crystal  case  functional  remark  initial-state O 1s core-level shift (CLS) from the mean O binding energy in the defect-free film [eV]  initial-state O 1s core-level binding energy shift relative to the same atom in the defect-free structure [eV]
amorphous InGaZnO4 with a low mass density of 5.24 g cm⁻³  O atom (bonded to 3 In and 1 Ga; 2.72 Å from the defect) at an O vacancy holding one H (charge -1; as H on metal; the missing O was bonded to 1 In, 1 Ga and 1 Zn; nearest metals Ga at 1.8 Å, Zn at 2.1 Å, In at 2.3 Å, Zn at 2.9 Å and Zn at 3.2 Å)  DFT (r2SCAN)  not checked against measurements; a learned potential made the glass; it may ionize in a larger cell; metals trap two of the electrons, and in HSE06 such forms are almost never as stable as charge +1; without the cell's charged background, about 0.2 eV higher per unit of positive charge; with the core hole its sign may differ  -0.09  -0.10